Computed values

PBEsol gives tetragonal AlGa2N3 (#119) (at 5 GPa) (remark: without LO-TO splitting) a highest zone-center phonon of 754 cm-1.

SevenNet-l3i5 (machine-learned potential) predicts that trigonal C4Mo2SiZr (#156) (remark: doubtful: it relaxed to a cell whose proportions differ from the given one's by over 8%) has a formation energy of 0.18 eV/atom.

PBEsol predicts that tetragonal Ag3Au (#139) (-1% biaxial strain in the (001) plane) (remark: without LO-TO splitting) has a highest zone-center phonon of 172 cm-1.

r²SCAN predicts that orthorhombic AgCu4Li5 (#65) (remark: doubtful: the cell and its end members may not have kept one structure) has an energy of mixing from Ag3Cu2 and Li3Cu2 in the I4/mmm structure of -55.87 meV/atom.

HSE06 gives rhombohedral F6HgSi (#148) (on the lattice of HgGeF6) a calculated band gap of 5.27 eV.

HSE06 predicts that tetragonal GeMn2Rh (#123) (remark: without LO-TO splitting) has a highest zone-center phonon of 259 cm-1.

HSE06 gives rhombohedral ordered InP0.5As0.5 (#160) (+3% biaxial strain in the (0001) plane, other dimensions held) a calculated smallest direct gap of 0.405 eV.

r2SCAN+rVV10 gives orthorhombic Pt2SrY (#38) (on the lattice of CaYPt2) a density of states within about 0.2 eV of the Fermi level of 0.442 states/eV per atom and a mean Fermi velocity of 5.156 10⁵ m/s.

r²SCAN gives trigonal GaIn6N8Y (#156) (remark: without LO-TO splitting) a highest zone-center phonon of 662 cm-1.

rVV10 gives TiTeSe2S2 (P-1) (+2.4% biaxial strain in the (100) plane) a volume of 25.1 Å³/atom.

r²SCAN predicts that tetragonal Ir2Mg2Y (#139) (on the lattice of Mg2YFe2) (remark: without LO-TO splitting) has a highest zone-center phonon of 338 cm-1.

mBEEF predicts that CaLaRu2Sn2 (P4mm) (+4.5% biaxial strain in the (001) plane) has a density of states within about 0.2 eV of the Fermi level of 0.545 states/eV per atom, an energy relative to the unstrained cell of 51.78 meV/atom and a mean in-plane stress, positive in tension of 7.391 GPa.

r²SCAN gives CdSb2PbO6 (R3) a lowest optical phonon at the zone centre (negative if imaginary) of 58.52 cm⁻¹.

PET-OMAD-S (machine-learned potential) gives monoclinic As2GaIn5Sb4 (#5) a bulk modulus of 45 GPa.

PBEsol gives tetragonal BeTe2Zn (#115) a highest zone-centre vibration of the computed cell of 473.6 cm⁻¹ and an energy of mixing from ZnTe and BeTe in the F-43m structure of 17.77 meV/atom.

HSE06+D3(BJ) predicts that rhombohedral Sn3Te8Zr (#166) has a calculated band gap of 0.00 eV.

PBEsol gives hexagonal CuZn6Zr2 (#191) (remark: without LO-TO splitting) a highest zone-center phonon of 258 cm-1.

PBEsol gives tetragonal BaCa3Sr2 (#123) a density of states within about 0.2 eV of the Fermi level of 1.451 states/eV per atom, a shear modulus (Hill average) of 5.49 GPa, a Young's modulus (Hill average) of 14.52 GPa, an elastic constant C11 of 14.55 GPa, an elastic constant C12 of 13.32 GPa and an elastic constant C13 of 12.50 GPa.

PBEsol predicts that orthorhombic H4KPd2Rb3 (#38) (-1.6% uniaxial strain along [010]) has an energy relative to the unstrained cell of 0.650 meV/atom and a uniaxial stress, positive in tension of -0.599 GPa.

PBEsol gives CuHg2AlSe3S (Cm) a volume of 23.9 Å³/atom.

HISS gives Mn4Pd3Pt (P4/mmm) (remark: not the ground state) a volume of 15.6 Å³/atom.

optB88-vdW gives monoclinic NbNi2 (#12) a density of states within about 0.4 eV of the Fermi level of 0.737 states/eV per atom.

r²SCAN gives rhombohedral AuBrCs2 (#160) a volume of 48.4 Å³/atom.

PBEsol gives tetragonal CeFeGe3 (#107) (+2% uniaxial strain along [001], other dimensions held) a lowest optical phonon at the zone centre (negative if imaginary) of 99.67 cm⁻¹.